Computed values

Al₃F₁₁ in I4₁/amd, tetragonal / HSE06 / theoretical direct gap E_g^dir 7.09 eV
Ca3GeSe3S in R3m / r2SCAN+rVV10 / density ρ 3.95 g/cm3 / energy above the convex hull of competing phases 59 meV atom⁻¹ / cohesive energy (E_coh) 4.53 eV per atom
Ni₃GeBi in P-6m2, hexagonal / r2SCAN+rVV10 (remark: with spin-orbit coupling) / energy above the convex hull of competing phases 145 meV atom⁻¹
MnNi in Pnma, orthorhombic / r²SCAN / density ρ 7.91 g/cm3 / energy above the convex hull of competing phases 88 meV atom⁻¹ / cohesive energy (E_coh) 4.14 eV per atom / density of states at the Fermi level 0.41 per eV per atom
Nb₁₄CoAl₆C₇ in P6₃/m, hexagonal, ISPIN = 1 / r²SCAN / theoretical energy band gap 0.0 eV
GdBi₁₇Te₁₇Se₁₈S in P1, triclinic / HSE06 / theoretical energy band gap 0.3 eV
SrSi₄O₉ in P321, trigonal / HSE06 / theoretical energy band gap 6.6 eV
Gd2O2(CO3) in Pnma / r²SCAN / bulk modulus 135 GPa
Ba3V6O17(O2) in P1 / evGW0 from r2SCAN / minimum direct band gap (evGW0) 4.70 eV
Lu₃RhS₆ in Fdd2, orthorhombic / r2SCAN+rVV10 / density ρ 6.21 g/cm3 / energy above the convex hull of competing phases 85 meV atom⁻¹ / cohesive energy (E_coh) 5.63 eV per atom
Zn5In4As4Te5 in Imm2, (010) surface / r2SCAN+rVV10 / surface energy 0.4 J/m^2
Ac₂Pd₆Si(10-10) surface in P-3m1, trigonal / r²SCAN / surface energy 1.1 J/m^2
LaSi in Cmcm, orthorhombic / r2SCAN+rVV10 / ΔE_f -0.8 eV per atom [lab value: LaSi (Pnma): formation enthalpy = -130 kJ/mol (298 K)]
SrCaCdF₆ in P-6, hexagonal / HSE06 / theoretical direct gap E_g^dir 7.63 eV / theoretical band gap in the presence of spin-orbit coupling 7.32 eV
Y₂ScTiGe₂ in Cmcm, orthorhombic / r²SCAN / volume 22 Å³/atom
CsTi₃SnBi₃ in R-3m, rhombohedral / r2SCAN+rVV10 / bulk modulus 40 GPa